{"compound": "ordered CaZr0.5Ti0.5SiO5", "space_group": "P-1", "method": "r²SCAN+rVV10", "shear modulus G [GPa]": 73, "tensile modulus [GPa]": 184}
{"compound": "CrB-type HfAl", "space_group": "Cmcm", "method": "r²SCAN+rVV10", "shear modulus G [GPa]": 83, "tensile modulus [GPa]": 205}
{"compound": "Tb2NiSi", "space_group": "Amm2", "method": "r²SCAN", "shear modulus G [GPa]": 36, "tensile modulus [GPa]": 94}
{"compound": "SrAg2SnS4", "space_group": "I222", "method": "r²SCAN+rVV10", "shear modulus G [GPa]": 17, "tensile modulus [GPa]": 45}
{"compound": "PbNi2InO6", "space_group": "R3", "method": "r²SCAN", "shear modulus G [GPa]": 61, "tensile modulus [GPa]": 163}
{"compound": "BiTa7O19", "space_group": "P-6c2", "method": "r²SCAN", "shear modulus G [GPa]": 36, "tensile modulus [GPa]": 101}
{"compound": "Ta4WGeB2", "space_group": "I4/mcm", "method": "r²SCAN", "shear modulus G [GPa]": 179, "tensile modulus [GPa]": 438}
{"compound": "Ta11RuSi24", "space_group": "C2", "method": "PBEsol", "shear modulus G [GPa]": 148, "tensile modulus [GPa]": 356}